DFT results

At the r²SCAN-L level, the (001) surface of VP4 (C2/m) (9.8 Å film) shows a computed electronic band gap of 0.00 eV.
At the r²SCAN level, a neutral Cs vacancy in CsInBr3 (R-3) (30-atom cell) shows a mean outward relaxation of the nearest neighbours around the defect of 0.122 Å and a largest displacement magnitude among host-lattice atoms of 0.416 Å.